Simulation summary

crystal	symmetry	system	functional	remark	result
h-BN	P63/mmc	vacancy–hydrogen complex (V_N–H_i), at the measured lattice, charge -1, C1 but nearly Cs symmetry, local vibrational mode: the only one, mainly a stretch of B-H	RPBE	-	harmonic wavenumber 2721 cm-1
OH-terminated amorphous SiO2 (4.1 OH nm⁻²)	-	band of the bend of OH bonded to Si (mixed with the motion of the slab's own bonds; Si-O stretch of OH bonded to Si; the 2nd highest in wavenumber of 3 such; one mode per cell) at the reacting site before the step O-H* + Si(nPr)(OMe)3 → O-Si(nPr)(OMe)2* + MeOH, simulation cell of 1.5 nm²	r²SCAN+rVV10	such values missed their lab check in r2SCAN+rVV10; one small patch, and a learned potential made the glass; less sure, as it couples to atoms that were held	harmonic wavenumber 869 cm-1
Si(100)-(2×1), with one NH2 and one H on each dimer, and every NH2 on the same side of the row	-	band of the scissor of NH2 bonded to Si (4 modes per cell) at the reacting site before the step N-H* + HfCl4 → N-HfCl3* + HCl, 1.2 nm² cell	r²SCAN+rVV10	-	harmonic wavenumber (intensity-weighted mean) 1568 cm-1; harmonic wavenumber with D in place of H 1162 cm-1
hydroxyl-covered (0001) face of alpha-Al2O3 with 15.3 bridged OH groups/nm²	-	band of the bend of CH bonded to two C (mixed with the C-C stretch of CH bonded to two C; the highest in wavenumber of 7 such; one mode per cell) at the reacting site after the step O-H* + Hf(MeCp)2Me(OMe) → O-Hf(MeCp)2(OMe)* + CH4, simulation cell of 1.4 nm²	GGA-PBEsol	such values missed their lab check in r2SCAN+rVV10; the product may have lower forms	harmonic wavenumber 1379 cm-1
bixbyite In2O3	Ia-3	Hf on In's site next to interstitial O, charge +1, C1 symmetry, local vibrational mode: the highest of 2, mainly a stretch of O-O	PBEsol at r²SCAN's lattice	its lab check passed, but had no case like this	harmonic wavenumber 907 cm-1
β-Si3N4(0001) with NH2 and NH coverages of 6.0 and 6.0 nm⁻²	-	band of the C-C stretch of CH bonded to two C and Hf (mixed with the bend of CH bonded to two C and Hf; the highest in wavenumber of 3 such; one mode per cell) at the reacting site after the step N-H* + Hf(MeCp)2Me(OMe) → N-Hf(MeCp)2(OMe)* + CH4, simulation cell of 1.5 nm²	r²SCAN+rVV10	such values missed their lab check in r2SCAN+rVV10; the product may have lower forms	harmonic wavenumber 1524 cm-1; harmonic wavenumber with D in place of H 1483 cm-1
InGaZnO4	P2/m	Al on Ga's site next to interstitial H, Ga and Zn ordered in rows, charge +1, C1 but nearly Cs symmetry, local vibrational mode: the 3rd highest of 4	RPBE at r²SCAN's lattice	its lab check passed, but had no case like this; may lie within the host's longitudinal optical band	harmonic wavenumber 734 cm-1
4H-SiC	-	aluminum–fluorine complex (Al_Si–F_i), 4H polytype, charge 0, Cs symmetry, local vibrational mode: the 3rd highest of 4, mostly of atoms other than the defect's F and Al, in a phonon gap	HSE06 at r²SCAN's lattice	its lab check passed, but had no case like this	harmonic wavenumber 711 cm-1